DFT results

According to rev-vdW-DF2, TiSi2-type TiGe<sub>2</sub>(100) surface (3.7 Å thick) has a calculated E<sub>gap</sub> of 0.0 eV. As measured, bulk TiGe2 (Fddd) has a band gap of 0 eV (metallic, no gap).

According to HSE03, the (11-20) surface of TlBiSe2 (space group R-3m) (6.5 Å film) (remark: doubtful: so small a gap may close between the k-points) has a calculated E<sub>gap</sub> of 0.0 eV.